Q: What does PBEsol at r2SCAN's lattice give for the Li_Ga-Mg_Ga associate in alpha-GaN (charge -1, C1 but nearly Cs symmetry, local vibrational mode: the 3rd highest of 5, mostly of atoms other than the defect's Li, in a phonon gap) (remark: its lab check passed, but had no case like this)?
A: The ν_harm is 423 1/cm.

Q: What does DD-PBE0 on HSE06 geometries give for the complex formed by silicon on the carbon site and a vanadium-for-silicon substitution in 4H-SiC (space group P6_3mc) (4H polytype, charge +2, spin 1/2, on the hexagonal site of C and the hexagonal site of Si, about Cs symmetry, nucleus: Si with 4 C at 1.86 to 1.93 Å and 1 V at 2.64 Å, 2.64 Å from the atom with the most spin)?
A: The site spin magnetisation (Voronoi-cell integration) is 0.015 electrons.